Calculated properties

transition-state theory on HSE06-D3(BJ)//r²SCAN+rVV10 (no better than guessing on published processes) run on Cu2O(100) at a bridging OH coverage of 5.6 nm⁻² (a proxy for the native oxide on Cu) versus amorphous SiO2 at a surface OH coverage of 4.1 nm⁻², initial uptake of MoO2Br2 with no inhibitor, precursor pressure of 10 Pa (remark: r2SCAN+rVV10 missed its lab check on sticking probabilities; first steps on ideal surfaces, not a film's selectivity; one patch of a glass that a learned potential made; the limits are for a further step that takes 1 s or no time; the slab has a lower form; this approach missed its lab check on selectivity) finished: lower bound on log₁₀(r_Cu,ox/r_SiO2) for oxidized Cu at 250 °C = 2.6, lower bound on log₁₀(r_Cu,ox/r_SiO2) for oxidized Cu at 400 °C = 2.9, lower bound on log₁₀(r_Cu,ox/r_SiO2) for oxidized Cu at 550 °C = 2.6, log10(r_ox-Cu/r_SiO2) upper bound (250 °C) = 4.6, log10(r_ox-Cu/r_SiO2) upper bound (400 °C) = 4.4, log10(r_ox-Cu/r_SiO2) upper bound (550 °C) = 3.9